Computed values

compound & system & theory & remark & A_iso(¹¹⁵In) [MHz] & principal value of A(¹¹⁵In) with the smallest magnitude [MHz] & ¹¹⁵In hyperfine interaction along the principal axis of second-strongest coupling [MHz] & ¹¹⁵In HFCC (largest-magnitude principal component) [MHz] \\
\hline
amorphous InGaZnO4 of low density (5.53 g/cm³) & In atom (neighbours O at 2.08, 2.16, 2.17, 2.22, 2.27 and 2.30 Å; nearest metal Zn at 3.01 Å; 4.14 Å from the defect) at an O vacancy with one H 2.1 Å away (charge 0; as H on metal; the missing O was bonded to 2 In and 1 Zn; the metals nearest to the vacant site are In at 2.1 Å, In at 2.1 Å, Zn at 2.4 Å, Zn at 3.6 Å and Zn at 3.6 Å) & HSE06 on r²SCAN geometries & not checked against measurements; a learned potential made the glass; the structure isn't a minimum in HSE06; it may ionize in a larger cell; this method's Ga and In couplings were 30 to 70% too small in two measured radicals; the isotropic part lacks core polarization; this form is never the stable one in HSE06 & 145 & 141 & 142 & 152 \\
amorphous indium gallium oxide with an atomic In:Ga ratio of 1:2 & In atom (neighbours O at 2.03, 2.19, 2.32, 2.34 and 2.37 Å; nearest metal Ga at 3.19 Å; 1.83 Å from the defect) at an O vacancy (charge +1; the missing O was bonded to 1 In and 2 Ga; nearest metals Ga at 1.6 Å, In at 1.8 Å, Ga at 2.6 Å, Ga at 3.3 Å and In at 3.4 Å) & LAK on r²SCAN geometries & not checked against measurements; a learned potential made the glass; the isotropic part lacks core polarization; this form is never the stable one in HSE06 & 1050 & 990 & 996 & 1163 \\